First-principles data

Within rev-vdW-DF2, an ordered monolayer of the silanetriol C6H8O3Si (O-H* + R-Si(OH)3 → O-Si(OH)2R* + H2O, R = phenyl) on OH-terminated 4H-SiC(0001), one OH per outermost Si atom (packing density 4.88 molecules/nm², 2 per supercell) (remark: on the hexagonally stacked one of this polytype's two terraces; the silanes aren't cross-linked) is found to have an average number of molecule–surface bonds of 1 per molecule and a mean d(Si_mol–O_surf) of 1.68 Å. Within optB88-vdW//rev-vdW-DF2, the reaction CH3NCH2* → CH3NCH* + H* on Pt(111) (remark: not checked against measurements) is found to have a reaction energy with each species adsorbed separately of -0.25 eV. Within HSE06, F at the As position (F(As)) in Al8SbAs7 (F-43m) (ordered alloy, 24g site, 4 Al neighbours at a mean 2.47 Å) is found to have a highest stable charge q of 2 e and a minimum stable charge state of 0.00 e. La at the Hf position (La(Hf)) in ZrHfO4 (Pc) (polar orthorhombic phase, Hf and Zr in alternate (001) planes, charge +1, spin 1, about C1 symmetry, nucleus: Zr with 7 O at 2.03 to 2.28 Å, 8.3 Å from the atom with the most spin) was studied in DD-PBE0 on HSE06 geometries (remark: a lower, rearranged state exists; the defect's images may have set the spin's place; the isotropic part is numerically unsure by about 3 MHz; the isotropic part lacks core polarization), where its isotropic component of the ⁹¹Zr hyperfine tensor equals -6.94 MHz. Within r2SCAN+rVV10, the reaction Zn-O + H2 → Zn-H + H-O of one molecule with one Zn-O bond in vitreous Zn2SiO4 (at a representative 2.07 Å Zn–O bond, with the attacked Zn coordinated by 5 O, and the leaving O by 1 Si and 3 Zn at 96°, 117° and 121° to that bond) (remark: barely checked against measurements; a learned potential made the glass; probably about 0.2 eV too low, to judge by coupled cluster on molecules; the search is unsure in glasses with a metal; reducing the cations instead may be far more favourable; a higher saddle may lie on the way) is found to have a transition-state energy relative to the gas-phase molecule and pristine glass of 1.82 eV and an activation barrier ΔE‡ referenced to the molecule's most stable precursor state at the bond of 1.04 eV. Within DD-PBE0 on HSE06 geometries, a F–Ga defect pair (F(O)–Ga(Sn)) in rutile SnO2 (charge +1, spin 1/2, about Cs symmetry, nucleus: Sn with 6 O at 2.01 to 2.20 Å, 2.2 Å from the atom with the most spin) (remark: the isotropic part lacks core polarization) is found to have an isotropic ¹¹⁹Sn hyperfine coupling constant A_iso of 101 MHz and a ¹¹⁹Sn dipolar hyperfine coupling T (A∥ = a_iso + 2T) of 4.74 MHz. The 108 O atoms in amorphous indium-gallium oxide (1:5 In:Ga) (non-defective cell, melt-quench realization 8) was studied in HSE06 on r2SCAN geometries (remark: such values missed their lab check; a learned potential made the glass), where its mean abs(C_Q) of O-17 over all sites equals 5.08 MHz, its mean abs(C_Q) of ¹⁷O (94 sites, O–metal CN = 3) equals 5.39 MHz and its mean abs(C_Q) of ¹⁷O (12 sites, O–metal CN = 4) equals 2.55 MHz. Within rev-vdW-DF2, the band of the torsion of BH2 bonded to Si (one mode per cell) at the reacting site after the step BH3(g) → BH2* + H* (at the two atoms of one dimer (bare Si and bare Si)) on clean 2×1-reconstructed Si0.25Ge0.75(001) surface (in-plane cell area of 2.5 nm²) (remark: not checked against measurements; the product may have lower forms) is found to have an infrared band strength per cell for out-of-plane polarisation of 0.0 km/mol.